* (11-20)-oriented rhombohedral InGaAl3Sb5 surface in R3m, 4.4 Å film: HISS calculated minimum direct energy gap 2.247 eV
* orthorhombic RbSb (rubidium antimonide) in P2<sub>1</sub>2<sub>1</sub>2<sub>1</sub>, (001) slab, film 12.7 angstroms in thickness: DFT (r2SCAN) calculated minimum direct energy gap 1.082 eV; vs experiment: bulk RbSb (P212121): band gap 0.88 eV
* cadmium(II) oxide, (110) slab, t ≈ 11 Å, outermost Cd atoms replaced with Zn: hybrid DFT (HSE06) calculated minimum direct energy gap 2.117 eV
* orthorhombic Au2 P1 Rb1 Se4 in I222, (001) slab, film 13.1 angstroms in thickness: PBEsol+D3(BJ) calculated minimum direct energy gap 1.786 eV
* Sr2ScSbO6 in P21/c: DFT (r2SCAN) calculated minimum direct energy gap 4.548 eV
* H3CdSI3 in P1, sheet, 4 layers: r2SCAN+rVV10 calculated minimum direct energy gap 1.590 eV
* trigonal MgPbSnSe<sub>3</sub> (magnesium lead tin selenide) in P3m1, (11-20) slab, film 8.3 angstroms in thickness: hybrid DFT (HSE06) calculated minimum direct energy gap 2.180 eV
* orthorhombic In3 N1 P2 in Cmc2<sub>1</sub>, (110) slab, film 11.5 angstroms in thickness: r2SCAN+D3(BJ)+SOC calculated minimum direct energy gap 1.051 eV
* monoclinic AuTlBr<sub>4</sub> (gold thallium bromide) in C2/m, two-dimensional crystal, 2L: HISS+SOC calculated minimum direct energy gap 2.225 eV
* tetragonal Cd3 S3 Te2 Zn2 in I-4m2, (100) slab, film 4.2 angstroms in thickness: hybrid DFT (HSE06) calculated minimum direct energy gap 2.348 eV
* orthorhombic Ag2 Ba1 Ge1 S4 in I222, (001) slab, film 11.9 angstroms in thickness: HSE12 calculated minimum direct energy gap 2.648 eV
* orthorhombic Ag1 S1 Sb1 in Pnma, (100) slab, film 6.2 angstroms in thickness: HSE12s+SOC calculated minimum direct energy gap 1.427 eV
* Mg2CdS2Se in Cmc21: GW (G0W0 from PBEsol) calculated minimum direct energy gap 3.538 eV
* AsSeCl in P63mc, sheet, 2 layers: HSE06+D3(BJ) calculated minimum direct energy gap 1.399 eV
* rhombohedral calcium iodide in R-3m: HSEsol calculated minimum direct energy gap 5.084 eV
* monoclinic HfTiSnS6 in #8, atomically thin sheet, 3 layers: r2SCAN+D3(BJ) calculated minimum direct energy gap 1.036 eV